1. cubic MgSc₂O₄ [Fd3̄m]: revM06 calculated smallest direct gap 7.845 eV
2. tetragonal CuHg₂GaS₄ [I4̄2m]: HSE06 volume 22 Å³ per atom
3. hexagonal ZnTe [P6₃mc], +2% biaxial strain in the (11-20) plane: HSE06 lowest optical phonon at the zone centre (negative if imaginary) 44.64 cm⁻¹
4. Sc4N3 [I4/mmm]: r²SCAN volume 13 Å³ per atom
5. orthorhombic ordered NaBr₀.₅Cl₀.₅ [Cmmm]: r²SCAN formation energy -1.9 eV per atom
6. tetragonal Li₆S₂Se [I4/mmm]: r²SCAN lattice constant a 4.091 Å, lattice constant c 17.39 Å, density 2.108 g/cm³, mean distance to the nearest neighbour 2.494 Å, shortest distance from S to its first shell of neighbours 2.486 Å, longest distance from S to its first shell of neighbours 2.489 Å
7. orthorhombic SnO₂ [Pbca]: HSE06 calculated band gap 2.6 eV; vs lab value: SnO2 (P42/mnm): band gap = 3.5 eV (approximate)
8. trigonal ordered GaAs₀.₂₅Sb₀.₇₅ [P3m1]: r²SCAN lowest optical phonon at the zone centre (negative if imaginary) 39.57 cm⁻¹